Computed values

With MACE-MPA-0 (machine-learned potential), we obtain for the (110) V₃W₅ surface (#123) (10.9 Å thin film) a surface energy γ of 3.07 J m-2. With HSE06 hybrid DFT, we obtain for the neutral Ca vacancy in AsCaMgPSr (#36) (60 atoms per supercell, pure elements as reference) (remark: doubtful: it includes the strain energy of another functional's geometry) an E_form of 4.86 eV.